{"compound": "clean m-HfO2(-111)", "system": "surface Hf atom (bonded to 6 O, and to N of the adsorbate; 0.9 Å below the adsorbate-free surface's top heavy atom) beside the adsorbed product of the step SiH2(NEt2)2 → SiH2(NEt2)* + NEt2*, coverage 0.76 × 10¹⁴ cm⁻²", "method": "r2SCAN+rVV10", "remark": "the product may have lower forms", "smallest bond length d(Hf–O) [Å]": 2.04, "largest bond length d(Hf–O) [Å]": 2.26, "Hf–N(ads) bond length [Å]": 2.52}